1. VMn2Si (P4/mmm, No. 123), +3% biaxial strain in (001), no Poisson relaxation: vdW-DF2 orbital magnetic moment μL of the most magnetic species 0.015 μB, strain energy Es 29.44 meV per atom, average in-plane stress (tensile positive) 12.51 GPa
2. MnAg3 (Pm-3m, No. 221): GGA-PBEsol (remark: not the ground state) cell volume per atom 16.3 Å³ per atom
3. Ba3Ti2O7 (Imm2, No. 44), biaxially strained by -3% in the (010) plane: rSCAN (remark: doubtful) harmonic average of the effective mass of holes over crystal directions 1.314 m₀
4. PtAg3 (P63/mmc), started as P63/mmc: GGA-PBEsol mean density of states in a window of roughly ±0.2 eV centred on EF 0.297 states/eV per atom, Voigt–Reuss–Hill shear modulus 31.60 GPa, E_Hill 87.68 GPa, energy relative to the I4/mmm phase 163.4 meV per atom, ν_VRH 0.387, polycrystalline longitudinal sound velocity 3.759 km s⁻¹
5. Ni2CuAl4 (R-3m, No. 166): r2SCAN+rVV10 heat of formation -0.23 eV atom⁻¹
6. Y2H2BrI3 (P-3m1), P-3m1 order with 5% unlike pairs: PET-OMAD-S (machine-learned potential) (remark: doubtful: it includes the strain energy of another functional's geometry) heat of formation -1.46 eV atom⁻¹
7. CsVCl6 (R-3m, No. 166): r²SCAN cell volume per atom 30.3 Å³ per atom
8. TiSSe (I212121): DFT-LDA electron effective mass m* 1.29 m₀